Simulation summary

Compound, Case, Functional, Outgoing angle θ_out measured from the normal as the Mo gets clear of the surface [°], Surface-parallel component of the Mo kinetic energy at escape [eV], Kinetic energy E_k of the slab as the molybdenum atom comes free of the surface [eV], Maximum displacement magnitude among slab atoms when the Mo recoil has just cleared the surface [Å]
"molybdenum (110) (clean starting surface, added nitrogen coverage 3.6 nm⁻²)", "recoil ejection of MoN from the surface, recoil of 10.93 eV along the outward normal given to the entire MoN group with the ligands it shares with neighbours, 10 Mo–Mo and 2 N–Mo surface bonds, Mo 1.08 Å beneath the top atom, cell area 0.84 nm², 0 K, one trajectory", r²SCAN molecular dynamics, 62, 0.54, 1.67, 2.77